rhombohedral Ga1 In1 O3 in R3c by PBEsol -> total (electronic + ionic) dielectric constant 15
Zn2SiO4 in Pbam by PBEsol -> total (electronic + ionic) dielectric constant 16 [observed: Zn2SiO4 (willemite, R-3): static permittivity = 6.6 (ceramic, millimetre-wave frequency)]
monoclinic N2 O1 Ti2 in Cc by PBEsol -> total (electronic + ionic) dielectric constant 54
wulfenite (lead molybdate) by PBEsol -> total (electronic + ionic) dielectric constant 26 [observed: static permittivity = 40.6 (along c, 297.5 K)]
monoclinic Al1 As2 Ga4 In1 P4 in Cm by PBEsol (remark: doubtful) -> total (electronic + ionic) dielectric constant 13
tetragonal Li4 S1 Se1 in P4/mmm by PBE -> total (electronic + ionic) dielectric constant 8
rhombohedral Al1 B1 Ca1 O6 Sn1 in R3 by PBEsol -> total (electronic + ionic) dielectric constant 14
hexagonal C2 Si1 Ti1 in P63mc by PBEsol (remark: doubtful) -> total (electronic + ionic) dielectric constant 24
monoclinic Br5 Cd3 Cl1 in Cm by PBE+D3(BJ) -> total (electronic + ionic) dielectric constant 8
triclinic Al2 As3 Ga4 P3 in P1 by r2SCAN -> total (electronic + ionic) dielectric constant 11
sulvanite Cu3NbSe4 in P-43m by PBE -> total (electronic + ionic) dielectric constant 8
cubic Al4 As1 P3 in P-43m by RPBE -> total (electronic + ionic) dielectric constant 11
monoclinic Ge1 N8 Si2 Sn3 in Pm by PBEsol -> total (electronic + ionic) dielectric constant 12